First-principles data

rhombohedral Li4Fe3F12 (No. 148), element: Li by r²SCAN+U → calculated band gap after complete Li removal 0.78 eV
LiCo(SO4)F (P-1) by r²SCAN+U → calculated band gap after complete Li removal 1.30 eV